Simulation summary

Te (Pm-3m), -3% uniaxial strain along [110] by rSCAN -> mean density of states in a window of roughly ±0.2 eV centred on EF 0.554 states/eV per atom, mean Fermi velocity ⟨vF⟩ 15.69 10⁵ m/s, axial stress under uniaxial loading (tensile positive) -0.544 GPa
Ti2W (I4/mmm), -1.5% isotropic strain within the (001) plane by PBEsol -> mean density of states in a window of roughly ±0.2 eV centred on EF 1.650 states/eV per atom, mean Fermi velocity ⟨vF⟩ 2.845 10⁵ m/s, strain-induced change in total energy 5.149 meV atom⁻¹, average of the two in-plane principal stresses (tension taken as positive) -3.510 GPa
Y2Ti2O3S3 (P-4m2), at 7.5 GPa by PBE -> mean density of states in a window of roughly ±0.2 eV centred on EF 0.495 states/eV per atom, spin polarisation in the vicinity of the Fermi level -12.35 %, largest local magnetic moment (spin contribution) 0.239 μB
NbSe2, freestanding sheet, biaxially strained in plane by +2.4% by PBE -> mean density of states in a window of roughly ±0.2 eV centred on EF 0.970 states/eV per atom, strain-induced change in total energy 13.80 meV atom⁻¹, mean normal membrane stress (tension positive) 2.634 N/m
MoPtS4 (P-6m2) by LAK -> mean density of states in a window of roughly ±0.2 eV centred on EF 0.477 states/eV per atom
W3V2N5 (P-6m2), uniaxial strain ε = -1.2% along [0001] by PBE -> mean density of states in a window of roughly ±0.2 eV centred on EF 0.387 states/eV per atom, strain-induced change in total energy 3.111 meV atom⁻¹, axial stress under uniaxial loading (tensile positive) -7.958 GPa
AlB2-type VB2 by r2SCAN -> mean density of states in a window of roughly ±0.2 eV centred on EF 0.379 states/eV per atom, mean Fermi velocity ⟨vF⟩ 5.138 10⁵ m/s
AuCu3-type YIn3 (Pm-3m) by optB88-vdW -> mean density of states in a window of roughly ±0.2 eV centred on EF 0.464 states/eV per atom, Hill shear modulus 24.01 GPa, VRH-averaged elastic modulus E 62.92 GPa, elastic modulus C11 84.85 GPa, elastic modulus C12 40.47 GPa, elastic modulus C44 25.31 GPa
Pd3IrSi4 (Pm), constrained to the IrNi3Si4 lattice by PBE -> mean density of states in a window of roughly ±0.2 eV centred on EF 0.199 states/eV per atom
SnNiAg2 (P4/nmm) by r2SCAN -> mean density of states in a window of roughly ±0.2 eV centred on EF 0.397 states/eV per atom
VMo2CrN4 (P-6m2) by rSCAN -> mean density of states in a window of roughly ±0.2 eV centred on EF 0.445 states/eV per atom
Ga3Pd2La (P6/mmm), -1.2% isotropic strain within the (10-10) plane by LAK -> mean density of states in a window of roughly ±0.2 eV centred on EF 0.379 states/eV per atom
Y3ScHg4 (Im-3m) by LDA -> mean density of states in a window of roughly ±0.2 eV centred on EF 1.136 states/eV per atom
Co2IrSi6 (Immm) by r2SCAN -> mean density of states in a window of roughly ±0.2 eV centred on EF 0.310 states/eV per atom
NiAl (R-3m) by PBEsol -> mean density of states in a window of roughly ±0.2 eV centred on EF 0.391 states/eV per atom, mean Fermi velocity ⟨vF⟩ 6.435 10⁵ m/s, ħω_p (directional average) 6.392 eV, intraband plasma frequency ωp (E ∥ ab) 5.482 eV, intraband plasma energy for polarisation parallel to the c axis 7.903 eV, product of resistivity and electron mean free path, averaged over directions 9.103 10⁻¹⁶ Ω m²
CoPtSi4 (R-3m) by PBEsol -> mean density of states in a window of roughly ±0.2 eV centred on EF 0.196 states/eV per atom